First-principles data

anti-K2NiF4-type Ca₄P₂O by HSE06+D3 => net magnetic moment μ 0.0 Bohr magnetons per atom
LaMoO4 (space group P21/c) by r2SCAN+rVV10 => net magnetic moment μ 0.0 Bohr magnetons per atom
antimony oxysulfide (Sb₂OS₂) (space group No. 129) by rev-vdW-DF2 => net magnetic moment μ 0.0 Bohr magnetons per atom
RbLiO (space group No. 62) by optB86b-vdW => net magnetic moment μ 0.0 Bohr magnetons per atom
MgSb₄Te₇ (space group No. 164) by r2SCAN+rVV10 => net magnetic moment μ 0.0 Bohr magnetons per atom
K₂NiO₂ (space group No. 139) by r2SCAN+U => net magnetic moment μ 0.0 Bohr magnetons per atom
β-pentalithium aluminate by HSE06 => net magnetic moment μ 0.0 Bohr magnetons per atom
Cu2In2SeS3 (space group C2) by r²SCAN => net magnetic moment μ 0.0 Bohr magnetons per atom
NbNi₄Ag (space group No. 216) by r²SCAN => net magnetic moment μ 0.0 Bohr magnetons per atom
TlCu₂Se₂ (space group No. 139) by r2SCAN+rVV10 => net magnetic moment μ 0.0 Bohr magnetons per atom
PbZrO₄ (space group No. 13) by HSEsol => net magnetic moment μ 0.0 Bohr magnetons per atom
PbSc₄Te₃ (space group No. 139) by r²SCAN => net magnetic moment μ 0.0 Bohr magnetons per atom
Mn5Co6As (space group Cmmm) by r²SCAN => net magnetic moment μ 1.8 Bohr magnetons per atom
InNbO₃ (space group No. 148) by HSE06 => net magnetic moment μ 0.0 Bohr magnetons per atom
Tc₃P (space group No. 121) by r²SCAN => net magnetic moment μ 0.0 Bohr magnetons per atom
SrRh₅As₂ (space group No. 71) by r²SCAN => net magnetic moment μ 0.0 Bohr magnetons per atom